With PBEsol, we obtain for Pd5Pt4 (C2/m) (on the lattice of Pd5Au4) an electronic density of states near the Fermi level (within about 0.2 eV) of 2.052 states/eV per atom.

With PBEsol, we obtain for Ti₂SiGeO₈ (No. 51) an atomic volume of 9.6 A^3/atom.

With optB86b-vdW, we obtain for Zr₂CoNiSi₂ (No. 12) an electronic density of states near the Fermi level (within about 0.2 eV) of 0.609 states/eV per atom.

With MACE-MPA-0 (machine-learned potential), we obtain for Al₆N₂P₃As (No. 156) a formation energy of -0.63 eV atom⁻¹.